DFT results

amorphous InGaZnO4 of low density (4.75 g/cm³), In atom (neighbours O at 2.12, 2.12 and 2.13 Å; nearest metal In at 3.25 Å; 2.36 Å from the defect) with the most spin in its sphere at an O vacancy (charge +1; the missing O was bonded to 3 In and 1 Ga; nearest metals In at 2.3 Å, Ga at 2.3 Å, In at 2.4 Å, In at 2.5 Å and In at 3.6 Å); HSE06 on r²SCAN geometries (remark: not checked against measurements; a learned potential made the glass; this method's Ga and In couplings were 30 to 70% too small in two measured radicals; the isotropic part lacks core polarization; this form is never the stable one in HSE06); ¹¹⁵In hyperfine tensor average (Axx + Ayy + Azz)/3: 2591 MHz; weakest principal hyperfine coupling to the indium-115 nucleus: 2511 MHz; principal hyperfine parameter Aii of ¹¹⁵In (second largest in magnitude): 2513 MHz; principal value of A(¹¹⁵In) with the largest magnitude: 2750 MHz
(100)-(2×1) Si0.5Ge0.5 with one F on each dimer atom, etch step (*Si)2GeF2 → the surface without it + GeF2(g) (GeF2 leaving; once the site has reacted with 1 F2), at a site where one Ge atom starts bonded to F at 1.72, F at 1.77, Si at 2.39, Si at 2.40 Å, 1.22 nm² cell; r²SCAN+rVV10 (remark: one random arrangement of the alloy); ZPE(TS) − ZPE(IS): -0.05 eV; ΔE_ZPE for the reaction to the separated products: -0.09 eV
3C-SiC (F-43m) with Sb on 1.56% of the C sites (7.6×10²⁰ cm⁻³), periodic array of neutral dopants, at the undoped r2SCAN lattice; r2SCAN (remark: not checked against measurements); (EF − E_CBM)_SOC − (EF − E_CBM)_noSOC for the rigid-band pristine host with the same number of electrons: 0.000 eV
amorphous In-Zn oxide (In:Zn = 1:1), In atom (bonded to 5 O and 1 H; to 6 O without the defect; 2.36 Å from the defect) at an O vacancy holding two H (charge +2; as one H on metal and a hydroxyl; the missing O was bonded to 4 In; nearest metals In at 2.0 Å, In at 2.1 Å, In at 2.4 Å, In at 2.6 Å and In at 3.5 Å); HSE06 on r²SCAN geometries (remark: such values missed their lab check, which had only other elements; a learned potential made the glass); ¹¹⁵In quadrupole coupling C_Q (eQV_zz/h): 245 MHz
the Ru adatom on Ru/Si-terminated CsCl-type RuSi(211), ideal cut; r2SCAN (remark: this method missed its lab check on pure metals' adatoms; its lowest form is Ru on Si's site plus Si adatom; may include the magnetism of the slab's underside; uses lower magnetic states in which it wasn't relaxed; this ideal face wouldn't be stable in equilibrium); migration barrier along [01-1]: 1.86 eV; diffusion activation energy Q = E_f + Em along [01-1], stoichiometric crystal at 300 °C: 3.93 eV; saddle-point energy for migration along [01-1] relative to the path's lowest metastable state: 1.68 eV
amorphous Al2O3 with 7.2 OH/nm², reaction [C3H7O]* + Mo(CO)6 → [C3H7O]Mo(CO)5* + CO at a full inhibitor layer of isopropanol (bound by iPrOH + OH* → C3H7O* + H2O; 3.6 per nm²), less one molecule per cell,, 1.11 nm² cell, gas at 10 Pa; transition-state theory on ωB97M-V//r²SCAN+rVV10 (remark: not checked against measurements; one patch of a glass that a learned potential made; the slab has a lower form; with estimated vibrations); kB T² d ln k/dT for the reaction from the adsorbed state at 250 °C: 1.30 eV; log10(k/s⁻¹) from the adsorbed state at 250 °C: -0.1; base-10 logarithm of the reverse rate coefficient in s⁻¹ at 250 °C: 8.6; log10 of the reactive uptake coefficient at 250 °C: -10.2
cleavage of the SbCl3–NH3 bond in gas-phase SbCl3(NH3); r²SCAN-D4//ωB97X-D3(BJ) (remark: not checked against measurements); energy required to break the bond at T = 0 K: 0.43 eV
wurtzite-phase AlN in which 12.5% of the cations are replaced by magnesium and 12.5% by hafnium, with the substituents filling entire cation columns along the polar axis, stress-free, Al36Mg6Hf6N48 cell, single domain; HSE06 (remark: not checked against measurements); 33 component of the piezoelectric stress tensor e: 2.06 C/m²; 31 component of the piezoelectric stress tensor e: -0.72 C/m²; 15 component of the piezoelectric stress tensor e: -0.27 C/m²; clamped-film piezoelectric coefficient e31,f: -1.57 C/m²
o-hafnium(IV) oxide (#29), interstitial N diffusion, path: the lowest for long-range travel along one line, charge -3; HSE06 (remark: depends on the cell's size; a rival form or path lies close; not checked against measurements); ΔP_min, lowest principal value of the transition-state elastic dipole tensor less the orientational average of the ground-state one (P > 0 for expansion): -9.6 eV; intermediate principal component of the activation elastic dipole, saddle point minus orientation-averaged ground state (positive if it expands the crystal): -8.0 eV; largest principal value of the saddle-point elastic dipole tensor relative to the orientationally averaged ground-state dipole tensor (positive for lattice expansion): 6.4 eV
gaseous tetramethoxotin (Sn(OMe)4), C atom (bonded to 3 H and O; one of 4 alike), isolated molecule; r²SCAN+rVV10; length of the C–H bond: 1.09 angstrom; length of the C–O bond: 1.43 angstrom
wurtzite Al0.67Sc0.33N with Y on 8.33% of the cation sites, (0001) film at -1% biaxial strain, one quasi-random Al28Sc16Y4N48 cell, uniform polarization reversal through the layered hexagonal structure; r2SCAN; Ps = ΔP/2 along the c axis: 109.1 μC/cm²
aqueous conversion of [Co(OH)3(H2O)3] (octahedral, singlet) to [Co(OH)3(H2O)] (tetrahedral, quintet), balanced by liquid water; ωB97M-V/SMD//B3LYP-D4 with no outer waters (remark: not checked against measurements); standard free energy change ΔG° at 25 °C: -4.6 kJ/mol
amorphous indium-gallium oxide (1:1 In:Ga), O atom (bonded to 2 In and 2 Ga; 3.13 Å from the defect) at an O vacancy (charge +2; the missing O was bonded to 2 In and 1 Ga; nearest metals Ga at 2.5 Å, In at 2.5 Å, In at 2.6 Å, Ga at 2.7 Å and In at 3.4 Å); LAK on r²SCAN geometries (remark: such values missed their lab check; a learned potential made the glass); NQCC C_Q for ¹⁷O: -1.95 MHz
HCO on (111)-oriented iridium with a preadsorbed MeCp density of 1.9 × 10¹⁴ cm⁻², 1.61 nm² cell; rev-vdW-DF2; q_Bader(ads): -0.35 e; work-function difference between the surface with and without the adsorbate: -0.06 eV; upper end of the adsorbate's harmonic vibrational spectrum: 2844 cm⁻¹
gaseous WCl5(NH2), name: amidopentachlorotungsten; binary-encounter-Bethe (BEB) theory on Hartree-Fock orbitals with an ωB97M-V threshold (remark: not checked against measurements; Hartree-Fock's electronic state may differ from DFT's); Maxwellian electron-impact ionization rate coefficient at Te = 2 eV: 3e-16 m³/s; Maxwellian electron-impact ionization rate coefficient at Te = 3 eV: 3.1e-15 m³/s; Maxwellian electron-impact ionization rate coefficient at Te = 5 eV: 2.4e-14 m³/s; Maxwellian electron-impact ionization rate coefficient at Te = 10 eV: 1.4e-13 m³/s
ligand substitution [Mn(HO2)2(H2O)4]⁺ + HO2⁻ → [Mn(HO2)2(H2O2)(OH)(H2O)2] + H2O in aqueous solution, ligand, in any protonation state: peroxide; r²SCAN-D4/SMD//B3LYP-D4 with no outer waters (remark: the same calculation in ωB97M-V/SMD missed its lab check; the method's mean absolute error on like measurements is 8.8 log units); common logarithm of the equilibrium binding constant at 25 °C: 14.2